First-principles data

Pt$_{3}$Si (Pm$\bar{3}$m) by r2SCAN => E$_{f}$ -0.5 eV/atom; vs lab value: Pt3Si (phase not stated): formation enthalpy -211 kJ/mol (298 K)
BaCuGe (C2/m), (3 1 0) face by r2SCAN (remark: perhaps lowered by a distortion) => specific surface energy 0.7 J m-2
ScTaB$_{3}$H (R$\bar{3}$m) by r2SCAN => calculated band gap E$_{g}$ 0.0 eV
MnIn17Ga18As35S (Pm) by r2SCAN+rVV10 => maximum local moment m$_{max}$ 4.14 Bohr magnetons, μ$_{0M}$ 0.00 T, E(lowest non-FM order) − E(FM) -4 meV per magnetic atom